DFT results

compound	symmetry	method	remark	formation energy [eV/atom]
Hf$_2$Ni$_4$ZnGa	P$\bar{3}$m1	DFT-LDA	doubtful: it includes the strain energy of another functional's geometry	-0.54
SiBiTe3	R-3	r²SCAN+D3(BJ)	-	-0.22
Ti$_7$In$_4$	R$\bar{3}$m	MACE-MPA-0 (machine-learned potential)	-	-0.06
Pd3Co2In2	C2/m	GGA-PBEsol	-	-0.17
CoNi$_{12}$Au$_3$	P4/mmm	r²SCAN	-	0.09
PdNi$_2$AgIn$_2$	Cmmm	LAK	doubtful: it includes the strain energy of another functional's geometry	0.01
Hf$_3$AlN	Cmcm	r²SCAN+SOC	doubtful: it includes the strain energy of another functional's geometry	-1.05
Mg$_2$Hg$_2$ZnSe$_5$	R3m	GGA-PBEsol	-	-0.67